Simulation summary

- AlNbHf₂ in Cmcm: r2SCAN enthalpy of formation -0.24 eV/atom
- Ruddlesden-Popper Cr₂Sr₃O₇ in I4/mmm: r2SCAN enthalpy of formation -2.75 eV/atom
- Sn₃Cd₂Ba₃ in Cmcm: r2SCAN enthalpy of formation -0.69 eV/atom
- Sc₂Dy₃Se₇ in C2/m: r2SCAN enthalpy of formation -2.09 eV/atom
- CuNi₃Y₃ in Cmcm: r2SCAN enthalpy of formation -0.35 eV/atom
- AlSr₃As₃ in Cmce: r2SCAN enthalpy of formation -1.28 eV/atom
- Ta₃Li₂N₅ in C2/m: PBEsol enthalpy of formation -1.25 eV/atom
- ZnBa₃Ge₂ in Pnma: r2SCAN enthalpy of formation -0.57 eV/atom
- Ga₂Mg₃S₆ in R3̄m: r2SCAN enthalpy of formation -1.29 eV/atom
- Ti₁₈Si₃₆As in Cm, spin-restricted: r2SCAN enthalpy of formation -0.44 eV/atom
- half-Heusler BiPdLa: r²SCAN+rVV10 enthalpy of formation -1.09 eV/atom
- Mn₃Ni₂O₈ in Pmn2₁: r²SCAN+U+rVV10 enthalpy of formation -1.66 eV/atom
- Sn₂₄NiGe₇Te₃₂ in R3m: r²SCAN+rVV10 enthalpy of formation -0.20 eV/atom
- BaCuGa in P213: r2SCAN enthalpy of formation -0.34 eV/atom
- PdMg₁₅S₁₆ in I4/mmm, spin-restricted: r²SCANh enthalpy of formation -1.59 eV/atom
- Ti₂Si₂O₇ in C2/m: r2SCAN enthalpy of formation -3.05 eV/atom
- V64Si31C32Sb in P-6m2: PBEsol enthalpy of formation -0.62 eV/atom
- Ag₃₂N in Pm3̄m, spin-restricted: r2SCAN enthalpy of formation 0.10 eV/atom
- CuZn₃O₉P₂ in C2/m: r2SCAN enthalpy of formation -1.92 eV/atom
- InTmSr₂Se₅ in Cmc2₁: r²SCAN+rVV10 enthalpy of formation -1.88 eV/atom
- MgHg2Se2S in Cmc21: HSE06 enthalpy of formation -0.69 eV/atom
- Hf4BN3 in Cmcm: r2SCAN enthalpy of formation -1.61 eV/atom
- Sb₂TeS₅ in Cmcm: r²SCAN+rVV10 enthalpy of formation -0.08 eV/atom
- 1T-PtS₂: rev-vdW-DF2 enthalpy of formation -0.41 eV/atom; vs lab value: formation enthalpy = -108.8 kJ/mol
- ZrTe₅ in Cmcm: r²SCAN+rVV10 enthalpy of formation -0.57 eV/atom
- PbS₂ in P4₂/nmc: HSE06+D3 enthalpy of formation 0.03 eV/atom
- Cd₄Dy in Imma: r2SCAN enthalpy of formation -0.25 eV/atom
- Cu₃AsTe₄ in I4̄2m: PBEsol enthalpy of formation 0.01 eV/atom
- Y2ReAl3 in R-3m: r²SCAN+rVV10 enthalpy of formation -0.45 eV/atom
- Cu2ZnSiSe4 in Pmn21: r²SCAN+rVV10 enthalpy of formation -0.48 eV/atom
- BaAl4 in I4/mmm: r2SCAN enthalpy of formation -0.28 eV/atom; vs lab value: formation enthalpy = -28 kcal/mol (298 K)
- Ac3SnSe2 in C2/c: r²SCAN+rVV10 enthalpy of formation -1.79 eV/atom